ωB97M-V/C-PCM//B3LYP-D4 run on aqueous-phase HF attack cleaving the B–O linkage of a BF₂-OSi(OH)₃ cluster representing borosilicate glass, 3 added explicit waters, c(etchant) = 1 mol/L, along the associative path (remark: this method missed its lab check; rough, as its top isn't a saddle) finished: maximum Gibbs energy rise from the reactants or any minimum to a later transition state at 25 °C = 80.9 kJ/mol, log10 of the per-bond transition state theory rate in s⁻¹ at 25 °C in 1 M etchant = -1.4
ωB97M-V/SMD//B3LYP-D4 run on the aqueous cleavage of the In-N bond of [In(OH)3-NH2]⁻ (a cluster model of InN in an alkali) by HF with H3O⁺, 3 further explicit waters, etchant at 1 mol/L, its parts already together, a path on which the metal first binds the new group (remark: this method missed its lab check; the metal has fewer neighbors than in many solids, so may react far more easily than its film; the metal may hold too few waters; ωB97M-V's barriers on metals are below measured ones) finished: maximum Gibbs energy rise from the reactants or any minimum to a later transition state at 25 °C = 47.0 kJ/mol, log10(k_Eyring/s⁻¹) per bond at 25 °C with 1 mol/L pre-associated etchant = 4.6
PBE0-D3(BJ)/SMD//B3LYP-D4 run on aqueous cleavage of the B-N bond of B(OH)2-NHBH2 (a cluster model of boron nitride) by OH⁻, 3 added explicit waters, c(etchant) = 1 mol/L, along the associative path (remark: this method missed its lab check) finished: maximum Gibbs energy rise from the reactants or any minimum to a later transition state at 25 °C = 76.0 kJ/mol, log10 of the per-bond transition state theory rate in s⁻¹ at 25 °C in 1 M etchant = -0.5
ωB97M-V/C-PCM//B3LYP-D4 run on Si–H bond-breaking reaction of Si(GeH₃)₂F–H, a cluster model for SiGe, with OH⁻(aq), 3 added explicit waters, c(etchant) = 1 mol/L, along the associative path (remark: this method missed its lab check) finished: maximum Gibbs energy rise from the reactants or any minimum to a later transition state at 25 °C = 57.9 kJ/mol, log10 of the per-bond transition state theory rate in s⁻¹ at 25 °C in 1 M etchant = 2.6
ωB97M-V/C-PCM//B3LYP-D4 run on the aqueous cleavage of the Zn-O bond of Zn(OH)(H2O)2-OSn(OH)3 (a cluster model of an oxide of In, Ga, Zn or Sn, such as IGZO or ITO) by F⁻, 3 further explicit waters, etchant at 1 mol/L, a path on which the metal first binds the new group (remark: this method missed its lab check; the metal has fewer neighbors than in many solids, so may react far more easily than its film; the metal may hold too few waters; ωB97M-V's barriers on metals are below measured ones; forms with a further bridge, which can be much lower, were left out) finished: maximum Gibbs energy rise from the reactants or any minimum to a later transition state at 25 °C = 41.9 kJ/mol, log10 of the per-bond transition state theory rate in s⁻¹ at 25 °C in 1 M etchant = 5.5
ωB97M-V/C-PCM//B3LYP-D4 run on the aqueous cleavage of the Mo-O bond of MoO2(OH)-OMoO2OH (a cluster model of MoO3) by NH2OH (by its O), 3 further explicit waters, etchant at 1 mol/L, a path on which the metal first binds the new group (remark: this method missed its lab check; rough, as its top isn't a saddle; the metal has fewer neighbors than in many solids, so may react far more easily than its film; the metal may hold too few waters; ωB97M-V's barriers on metals are below measured ones; forms with a further bridge, which can be much lower, were left out) finished: maximum Gibbs energy rise from the reactants or any minimum to a later transition state at 25 °C = 54.0 kJ/mol, log10 of the per-bond transition state theory rate in s⁻¹ at 25 °C in 1 M etchant = 3.3
LC-ωPBE-D3(BJ)/SMD//B3LYP-D4 run on aqueous oxidation of the Si-Si bond of Si(AsH2)(SiH3)(OH)-SiH3 (a cluster model of silicon with arsenic) by HO2⁻, reactants plus 3 explicit H2O, etchant conc. 1 M, multistep oxidative route (remark: this method missed its lab check) finished: maximum Gibbs energy rise from the reactants or any minimum to a later transition state at 25 °C = 50.5 kJ/mol, log10 of the per-bond transition state theory rate in s⁻¹ at 25 °C in 1 M etchant = 3.9
LC-ωPBE-D3(BJ)/SMD//B3LYP-D4 run on In(OH)₂(H₂O)–NH₂ + H2O (aqueous In–N cleavage, InN cluster model), hydrolysis pathway, in pure water, 3 extra water molecules treated explicitly (remark: this method missed its lab check; the metal has fewer neighbors than in many solids, so may react far more easily than its film; the metal may hold too few waters; ωB97M-V's barriers on metals are below measured ones) finished: maximum Gibbs energy rise from the reactants or any minimum to a later transition state at 25 °C = 42.7 kJ/mol, log10 of the pseudo-first-order Eyring rate constant per bond in s⁻¹ at 25 °C in pure water = 5.3
PBE0-D3(BJ)/SMD//B3LYP-D4 run on Zn-O cleavage step in wet etching of In, Ga, Zn or Sn oxide (e.g. IGZO or ITO) with aqueous HCl (cluster model Zn(OH)(H₂O)₂-OSn(OH)₃), via initial addition of the incoming ligand to the metal, 1 M etchant as a preformed complex, 3 added explicit waters (remark: this method missed its lab check; the metal has fewer neighbors than in many solids, so may react far more easily than its film; the metal may hold too few waters; ωB97M-V's barriers on metals are below measured ones; forms with a further bridge, which can be much lower, were left out) finished: maximum Gibbs energy rise from the reactants or any minimum to a later transition state at 25 °C = 26.9 kJ/mol, log10(k_Eyring/s⁻¹) per bond at 25 °C with 1 mol/L pre-associated etchant = 8.1
ωB97M-V/C-PCM//B3LYP-D4 run on wet-etch step in which H₃PO₄ in water breaks the In-O bond of the In₂O₃ cluster model In(OH)₂(H₂O)-OIn(OH)₂(H₂O), pathway other than the lowest located, new ligand first coordinates at the metal center, 3 additional waters treated explicitly, 1 molar etchant (remark: this method missed its lab check; the metal has fewer neighbors than in many solids, so may react far more easily than its film; the metal may hold too few waters; ωB97M-V's barriers on metals are below measured ones; forms with a further bridge, which can be much lower, were left out) finished: maximum Gibbs energy rise from the reactants or any minimum to a later transition state at 25 °C = 46.4 kJ/mol
LC-ωPBE-D3(BJ)/SMD//B3LYP-D4 run on acidic Nb–N hydrolysis of NbO(OH)₂-NHNbO(OH)₂ (oxidized Nb nitride surface cluster) with H₃O⁺(aq), 1 M etchant, +3 explicit H2O, hydrolytic cleavage (remark: this method missed its lab check; rough, as its top isn't a saddle; the metal has fewer neighbors than in many solids, so may react far more easily than its film; the metal may hold too few waters; ωB97M-V's barriers on metals are below measured ones; forms with a further bridge, which can be much lower, were left out) finished: maximum Gibbs energy rise from the reactants or any minimum to a later transition state at 25 °C = 32.3 kJ/mol, log10 of the per-bond transition state theory rate in s⁻¹ at 25 °C in 1 M etchant = 7.1
DLPNO-CCSD(T)/CBS//B3LYP-D4 plus ωB97M-V/SMD solvation run on the aqueous oxidation of the Si-H bond of SiH2(SiH3)-H (a cluster model of silicon) by H2O2, 3 further explicit waters, etchant at 1 mol/L, one-step oxidation (remark: this method missed its lab check) finished: maximum Gibbs energy rise from the reactants or any minimum to a later transition state at 25 °C = 148.1 kJ/mol, log10 of the per-bond transition state theory rate in s⁻¹ at 25 °C in 1 M etchant = -13.2
r²SCAN-D4/SMD//B3LYP-D4 run on reaction of F⁻ with the Ge(GeH₃)₂(OH)–H cluster model of Ge that breaks the Ge–H bond in water, microsolvated by 3 additional H2O, c(etchant) = 1 mol/L, direct path without an adduct (remark: this method missed its lab check; rough, as its top isn't a saddle; ωB97M-V's barriers for Ge and SiGe are far above those from measured etch rates) finished: maximum Gibbs energy rise from the reactants or any minimum to a later transition state at 25 °C = 135.5 kJ/mol, log10 of the per-bond transition state theory rate in s⁻¹ at 25 °C in 1 M etchant = -10.9
r²SCAN-D4/SMD//B3LYP-D4 run on the aqueous cleavage of the Ge-Ge bond of Ge(GeH3)(OH)2-GeH3 (a cluster model of germanium) by H2F3⁻, 3 further explicit waters, etchant at 1 mol/L, associative path (remark: this method missed its lab check; ωB97M-V's barriers for Ge and SiGe are far above those from measured etch rates) finished: maximum Gibbs energy rise from the reactants or any minimum to a later transition state at 25 °C = 108.3 kJ/mol, log10 of the per-bond transition state theory rate in s⁻¹ at 25 °C in 1 M etchant = -6.2
ωB97M-V/C-PCM//B3LYP-D4 run on GaCl₂(H₂O)–AsH₂ + H2O (aqueous Ga–As cleavage, GaAs cluster model), hydrolysis pathway, in pure water, 3 extra water molecules treated explicitly (remark: this method missed its lab check; the metal has fewer neighbors than in many solids, so may react far more easily than its film; the metal may hold too few waters; ωB97M-V's barriers on metals are below measured ones) finished: maximum Gibbs energy rise from the reactants or any minimum to a later transition state at 25 °C = 78.1 kJ/mol, log10 of the pseudo-first-order Eyring rate constant per bond in s⁻¹ at 25 °C in pure water = -0.9
ωB97M-V/SMD//B3LYP-D4 run on combined attack of HF and H₃O⁺ on GeH₃-OH with Ge–O bond breaking in aqueous medium, 1 M pre-complexed etchant, +3 explicit H2O, associative route (remark: this method missed its lab check; rough, as its top isn't a saddle) finished: maximum Gibbs energy rise from the reactants or any minimum to a later transition state at 25 °C = 14.5 kJ/mol, log10(k_Eyring/s⁻¹) per bond at 25 °C with 1 mol/L pre-associated etchant = 10.3